Simulation summary

| crystal | space group | theory | volume [Å³ per atom] |
|---|---|---|---|
| Al2Ga3Zn | #2 | r²SCAN | 17 |
| C3Ge3Hf2Ta4 | #15 | r²SCAN | 15 |
| Mn6Ga29 | P-1 | r²SCAN | 17 |
| K3PrTm2Te6 | C2/m | r2SCAN+rVV10 | 35 |
| EuI6Pa | #15 | r2SCAN+rVV10 | 46 |
| GeO5PV | #2 | r2SCAN+U | 12 |
| AlB2-type B2Gd | - | r²SCAN | 12 |
| Ag6GaMg | #123 | r²SCAN | 17 |
| Y8NTe4Se3 | R-3m | r2SCAN+rVV10 | 25 |
| Fe2GeTa | #225 | r²SCAN | 13 |
| AgAu2Zn | Cmmm | r²SCAN | 17 |
| GePd5Sc2 | #55 | r²SCAN | 16 |
| Li3MnO6Pt | #5 | r²SCAN | 10 |
| CuSn6Ti10 | #162 | r²SCAN | 19 |
| Mg2MnN4Re | #121 | r²SCAN | 13 |
| AuCuP2Sr2 | #187 | r²SCAN | 22 |
| RuTi4Zn3 | #123 | r²SCAN | 15 |
| Ca2Cu3Ga4Ni | #115 | r²SCAN | 17 |
| Au7Cu5Y | #44 | r²SCAN | 16 |
| MnFe3B4 | Pm | r²SCAN | 8 |
| CrFP2 | #63 | r²SCAN | 16 |
| BrMoSe | #216 | r²SCAN | 22 |
| Ge2Y | #65 | r²SCAN | 21 |
| Sc3MnNi8 | R3m | r²SCAN | 13 |
| Ag6In | #148 | r²SCAN | 18 |
| CdNa2PaSe4 | #10 | r2SCAN+rVV10 | 25 |
| Y2UPuO8 | Pmmm | r2SCAN+U | 13 |
| ordered PtTe1.5S0.5 | #12 | r2SCAN+rVV10 | 26 |
| MoO24P6Ta3 | #146 | r2SCAN+U | 14 |
| CuMg4O5 | I4/mmm | r2SCAN+U | 9 |
| CaGeLa | #189 | r²SCAN | 29 |
| Ca2InSn3 | #65 | r²SCAN | 27 |